Simulation summary

Compound; experimental value; Theory; DMFT bandgap Eg in the PM phase [eV]; Correlation-induced mass enhancement calculated with DMFT; γ_DMFT per f.u. [mJ/(mol K²)]; Largest instantaneous local magnetic moment along one axis from DMFT [Bohr magnetons]; Largest long-lived local moment of the paramagnet along a single axis from dynamical mean-field theory [Bohr magnetons]
NiAs-type NiBi; band gap = 0 eV (B8_1, a metal, no gap); PBEsol+DMFT at 600 K with a fixed double counting, paramagnetic; 0.0; 1.27; 3.2; 0.95; 0.07